First-principles data

reaction Ru(dmpd)2* → Ru(dmpd)* + dmpd* on Ru(0001), dmpd: 2,4-dimethylpentadienyl by RPBE//rev-vdW-DF2 (remark: the saddle is mainly another motion than the bond's breaking; further bonds break past the saddle; the reactant is unbound in this method, so this means little) => forward activation barrier from the adsorbed reactant 1.12 eV